Calculated properties

formula	space group	case	method	remark	ionization potential [eV]
PbSeO4	P21/c	(011) surface	r²SCAN	-	7.77
(0001) Ca2In2SeS4 surface	P-3m1	-	r2SCAN+rVV10	-	5.54
SrSnTeO6	P312	(0001) surface	r²SCAN	-	4.90
(110) MgInGaO4 surface	P4_122	-	r²SCAN	-	6.09
(100) OsSbTe surface	P2_1/c	-	r2SCAN+rVV10	-	5.00
(110) trirutile cobalt antimonate surface	-	-	r²SCAN	-	5.97
(100) Ca(BrO3)2·H2O surface	P2_1/c	-	r²SCAN	-	7.29
BaHf(PO4)2	C2/m	(11-2) surface	r²SCAN	-	7.17
(111) double perovskite cesium sodium indium chloride surface	-	-	r²SCAN	-	6.14
(110) orthorhombic zinc silicon nitride surface	-	-	r2SCAN+rVV10	-	5.07
(0001) In6WO12 surface	R-3	-	r²SCAN	-	7.13
(010) CsYZnTe3 surface	Cmcm	-	r²SCAN	-	2.92
(100) BaCu2O2 surface	I4_1/amd	-	r²SCAN	-	3.41
(20-1) Ba2Bi2O2Te3 surface	C2/m	-	r²SCAN	-	5.13
DyGaO3	Pnma	(121) surface	r²SCAN	4f levels left out	6.64
(001) Ag2HgSiSe4 surface	I-42m	-	r2SCAN+rVV10	-	5.14
(010) K2MgO2 surface	Ibam	-	r²SCAN	-	2.93
Gd(CN2)Cl	P21/m	(001) surface	r²SCAN	-	7.79
(201) YAlGeO5 surface	Pbam	-	r²SCAN	-	6.15
(100) CsSbS2 surface	P2_1/c	-	r2SCAN+rVV10	-	4.87
(010) beta-gallium oxyhydroxide surface	Pmn2_1	-	r²SCAN	-	5.51
Ba2La2O5	Cmce	(100) surface	r²SCAN	-	2.43
(0001) Ra2Mg(BO3)2 surface	R-3m	-	r²SCAN	-	3.29
MgCd2O3	Cmcm	(001) surface	r²SCAN	-	5.16